DFT (r2SCAN) gives Bi6ZrO8(PO4)2 (C2) a static k value of 37.3.
r2SCAN+U and HSE06 gives Nd3FeO6 (Cmc2_1) a static k value of 14.4.
r2SCAN and HSE06 gives CuPtF6 (P-1) a static k value of 5.0.
r2SCAN+U and HSE06 gives perovskite ScVO3 a static k value of 20.9.
r2SCAN and HSE06 gives Ba2LaCu2TaO8 (P4/mmm) a static k value of 37.5.
r2SCAN+rVV10 and HSE06 gives ZnMnTeSe (R3m) a static k value of 8.8.
DFT (r2SCAN) gives aravaipaite (Pb3AlF9·H2O) (P-1) a static k value of 26.2.
DFT (r2SCAN) gives AgAl3As2Se2 (P-4m2) a static k value of 9.2.
r2SCAN+U+rVV10 and HSE06 gives Rb3Mo2Cl9 (P6_3/mmc) a static k value of 6.0.
DFT (r2SCAN) predicts that Ba2NbO(PO4)2F (P2_1) has a static k value of 9.7.
r2SCAN and r2SCAN+rVV10 predicts that Sr3P2S8 (R-3c) has a static k value of 8.0.
r2SCAN and HSE06 gives Gd3NCl6 (P-1) a static k value of 11.9.